Crystal, Symmetry, System, Functional, Remark, Result
amorphous In-Zn oxide (In:Zn = 5:1), -, "In atom (bonded to 4 O at 2.01 to 2.15 Å), defect-free, quenched sample 3", r²SCAN, "such values missed their lab check, which had only other elements; a learned potential made the glass", quadrupole coupling C_Q of ¹¹⁵In -378 MHz; field-gradient asymmetry η 0.87
the aqueous cleavage of the Sc-O bond of Sc(OH)2(H2O)-OSc(OH)2(H2O) (a cluster model of Sc2O3) by H2O2 (keeping its O-O bond), -, "3 further explicit waters, etchant at 1 mol/L, a path on which the metal first binds the new group", LC-ωPBE-D3(BJ)/SMD//B3LYP-D4, "this method missed its lab check; the metal has fewer neighbors than in many solids, so may react far more easily than its film; the metal may hold too few waters; ωB97M-V's barriers on metals are below measured ones; forms with a further bridge, which can be much lower, were left out", "Gibbs energy barrier at 25 °C (largest rise from the reactants or any minimum reached first, even off the path) 47.4 kJ/mol; log10 of the Eyring rate per bond in s⁻¹ (25 °C, 1 mol/L of etchant) 4.5"
otherwise unpassivated InSb(110) surface, -, "reaction PH3(g) + CH3* → PH2* + CH4(g) (exchange with a surface group; the molecule's H atom bonds to the surface group's C atom, and the rest of the molecule stays on the surface) at a surface In atom, Sb-H at a neighbouring site, 1.80 nm² periodic surface cell", rev-vdW-DF2//r²SCAN+rVV10, not checked against measurements, activation barrier (from the adsorbed state) 1.07 eV; transition-state energy (relative to the separated reactants) 0.51 eV; reverse barrier (from the adsorbed products) 1.39 eV
interfacial Br in the Cu(111)/Si3N4(0001) coincidence interface (beta polymorph of Si3N4), -, "one solute atom per 0.50 nm², with Si3N4 strained -0.3% and -0.3% to fit a 9:1 surface-cell match at 0° rotation", r²SCAN, "not checked against measurements; an idealized interface, with no sites tried inside the Si3N4; may not be fully relaxed; the conductor would break within itself first; the fracture surfaces are metastable; includes a transfer of charge that parted faces wouldn't have", free-surface segregation energy from a substitutional site in bulk Cu (negative if bound) (solute on the Si3N4 fracture surface) -3.52 eV
"clean, distorted cubic TaN(100) surface", -, "C atom (bonded to 3 H and C; one of 4 alike) of intact adsorbed SiH3(NiPr2), surface coverage 0.65 nm⁻²", PBEsol ΔSCF on r²SCAN+rVV10 geometries, "its lab check passed, but had no case like this; the thin slab distorts; the surface is metastable, as it has a lower form; the slab is probably too thin, so it may be 0.4 eV off; at best metastable, as a reacted form is lower; the hole is probably overscreened in this small cell", "core-level C 1s binding energy (from the Fermi level, calibrated to one measured line) 285.50 eV"
Si(100)-(2×1):Cl with one Cl per dimer Si atom, -, "one impact of a neutral 25 eV Xe atom, θi = 0°, b = 1.91 Å from Si at −1.2 Å and 0.14 Å from Si at −2.5 Å relative to the top, T_slab = 0 K, depth positive below the host's top atom and negative above", r²SCAN molecular dynamics, "one trajectory, not a mean", gain in potential energy (at 67.8 fs) 1.79 eV; gain in potential energy (at 79.7 fs) 3.41 eV; gain in potential energy (at 95.3 fs) 9.37 eV; gain in potential energy (at 134.3 fs) 13.12 eV; gain in potential energy (at 282.7 fs) 17.12 eV; gain in potential energy (at 408.7 fs) 15.50 eV
α-Al2O3, R-3c, "Se on O's site, charge +4, Se relaxed off the site, like an interstitial beside a vacancy", r²SCAN, -, displacement of Se from the lattice site 1.23 Å
monoclinic HfO2, -, "N–Nb defect pair (N_O–Nb_Hf), ground-state configuration in each charge state", r²SCAN, the pair may not be bound; its two charges lie on unlike sites or axes; not checked against measurements, transition level above valence band (-1/-2) 4.13 eV; pressure coefficient of the transition level's height above the valence band (-1/-2) 34 meV/GPa; pressure coefficient of the transition level's depth below the conduction band (-1/-2) -28 meV/GPa